Calculated properties

the gas-phase reaction MoO2Br2 + HOSiH2OSiH2OH → MoO2(OSiH2OSiH2OH)Br + HBr (path: proton relay through the neighboring OH; second reactant: a molecular model of a pair of neighbouring silanols; surface modeled: silica) was studied in r2SCAN-D4 on a saddle from the learned potential OrbMol-v2 (remark: not checked against measurements; DFT didn't confirm this saddle; the direct proton transfer may be lower), where its singlet transition-state energy without ZPE relative to the free reactants equals 22.1 kJ/mol.